Computed values

1. Fe5ZrP3(0 0 1) surface in Pnma, orthorhombic, top layer P, then Fe and Fe: r2SCAN workfunction 4.16 eV
2. CuTi5Sb2(1 0 0) surface in I4/mcm, tetragonal, top layer Ti, then Sb: r2SCAN mean in-plane tensile surface stress 1.1 N/m
3. Nb4Ba5O15(01-11) surface in P-3m1, trigonal, top layer BaO, then Ba, from the bulk band edges: r2SCAN electron affinity χ 1.13 eV
4. V2MgAg2BaO8 in P-3, trigonal, Vac_V center: HSE06 (1−/0) level relative to the valence band maximum 2.12 eV, (1−/0) level's depth below the conduction band minimum 2.31 eV, (3−/1−) level relative to the valence band maximum 2.35 eV, (3−/1−) level's depth below the conduction band minimum 2.07 eV, (4−/3−) level relative to the valence band maximum 2.66 eV, (4−/3−) level's depth below the conduction band minimum 1.77 eV
5. BeZn4S5(1110) surface in I-4m2, tetragonal, top layer BeZn4S5, then BeZn4S5: r2SCAN mean in-plane tensile surface stress 0.3 N/m
6. β-Ga2O3 in C2/m, monoclinic, (V_Ga + S_O) complex: r2SCAN (remark: S_O–v_Ga can rearrange into a lower defect) (1−/0) level relative to the valence band maximum 2.16 eV, (3−/1−) level relative to the valence band maximum 2.16 eV
7. In2Au2La(1 0 1) surface in I4/mmm, tetragonal, top layer La, then In and, on the other side, top layer In, then Au: r2SCAN γ_avg 0.99 J m-2, average tensile surface stress (τ11 + τ22)/2 0.7 N/m
8. 2H-MoS2 in P63/mmc, hexagonal, Te_S center, in the growth that favours it most: r²SCAN+rVV10 with HSE06 band edges ΔEf(q = 0) with the Fermi energy at the VBM 0.22 eV
9. HgBeS2 in I-42d, N on S's site, in the growth that favours it most: r²SCAN with HSE06 band edges defect formation enthalpy with the Fermi energy at midgap 2.74 eV
10. NbP2S8(1 0 1) surface in P-4n2, tetragonal, top layer a half layer of S, then S and, on the other side, top layer a half layer of S, then P: r2SCAN γ_avg 0.16 J m-2, energy separation of unfilled surface states below the conduction-band bottom 1.11 eV, average tensile surface stress (τ11 + τ22)/2 0.0 N/m
11. AgGdSi(10-10) surface in P-62m, hexagonal, top layer a half layer of AgGdSi, then Ag: r2SCAN surface energy σ 1.45 J m-2
12. CaF2 in Fm-3m, cubic, Li_Ca center, in the growth that favours it most: r²SCAN with HSE06 band edges ΔEf(q = +2) with the Fermi energy at the VBM 2.44 eV, ΔEf(q = +1) with the Fermi energy at the VBM 1.99 eV, ΔEf(q = 0) with the Fermi energy at the VBM 2.48 eV, ΔEf(q = -1) with the Fermi energy at the VBM 3.96 eV
13. ZnMg3O4 in Cm, monoclinic: r²SCAN with HSE06 band edges (remark: only lower bounds) p-type limit of EF − EV 0.24 eV, n-type doping limit below the CBM -0.85 eV
14. GaP in F-43m, Mn migration by the interstitial mechanism, zinc-blende, charge +2, unpaired electrons: 5: r2SCAN barrier to long-range migration in three dimensions 0.92 eV
15. Ga8As7P in F-43m, cubic, As_Ga center, site 16e at 0.13 0.13 0.13: r²SCAN with HSE06 band edges (remark: further charges may be stable) PL band width W(300 K) for electron capture by the +1 state 0.22 eV
16. lapieite (NiCuSbS3), V_S center, site 4a at 0.21 0.13 0.91: r²SCAN with HSE06 band edges (remark: further charges may be stable) number of unpaired electrons in the +1 charge state 1, number of unpaired electrons in the 0 charge state 0.00
17. Zn4TeSe3 in P-43m, cubic, Te_Zn center: HSE06 ZPL of the conduction-band-to-defect transition (initial charge state +1) 1.42 eV, relaxation energy for electron capture in charge state +1 0.49 eV, mean energy of the phonons coupled to electron capture by a center of charge +1 19 meV, S (Huang–Rhys, lower bound) for e⁻ capture at q = +1 26.1, classical nonradiative multiphonon (NMP) barrier for electron capture in charge state +1 0.43 eV, emission peak energy for radiative electron capture in charge state +1 0.92 eV
18. Al18Cr2Mg3(1 1 0) surface in Fd-3m, cubic, top layer 5 Al, then 2 Al and, on the other side, top layer Mg2CrAl4, then 5 Al: r2SCAN γ_avg 1.20 J m-2, average tensile surface stress (τ11 + τ22)/2 1.3 N/m
19. zircon-type YAsO4 in I41/amd, tetragonal, O_i center, in the growth that favours it most: r²SCAN with HSE06 band edges defect formation enthalpy with the Fermi energy at midgap 3.29 eV
20. Cu2Ti(0 0 1) surface in Cmcm, orthorhombic, top layer Cu2Ti, then Cu2Ti: r2SCAN surface energy σ 1.81 J m-2
21. Na2Si2O5(1 0 -2) surface in P21/c, monoclinic, top layer Na, then 2 O: r2SCAN out-of-plane displacement of outer sodium atoms (positive away from the slab centre) -0.04 Å
22. GeVO2(0001) surface in R-3m, rhombohedral, top layer a half layer of Ge, then O: r2SCAN mean in-plane tensile surface stress -0.7 N/m
23. C10H8Br4CdN2(0 0 1) surface in P21/c, monoclinic, top layer H, then H, from the bulk band edges: HSE06 electron affinity χ 2.20 eV
24. InGaAs2, B migration by the interstitial mechanism, ordered zinc-blende, charge +1: HSE06 barrier height for (0 0 1) in-plane migration 1.10 eV